Calculated properties

| compound | space group | case | functional | remark | ²⁹Si isotropic hyperfine coupling constant [MHz] | anisotropic ²⁹Si hyperfine constant b (A∥ = a + 2b) [MHz] |
|---|---|---|---|---|---|---|
| 4H-silicon carbide | #186 | chlorine–scandium complex (Cl_C–Sc_Si), 4H polytype, charge +1, spin 1/2, on the quasi-cubic site of C and the quasi-cubic site of Si, about Cs symmetry, nucleus: Si with 4 C at 1.87 to 1.90 Å, 3.15 Å from the atom with the most spin, mean of 2 alike | DD-PBE0 on HSE06 geometries | the isotropic part lacks core polarization | -28.7 | -1.46 |
| silicon (Si) | - | zinc–nickel complex (Zn_Si–Ni_i), charge -1, spin 1/2, about Cs symmetry, nucleus: Si with 4 Si at 2.36 Å, 5.88 Å from the atom with the most spin, mean of 2 alike | r2SCAN on HSE06 geometries | the isotropic part lacks core polarization | -19.5 | -2.62 |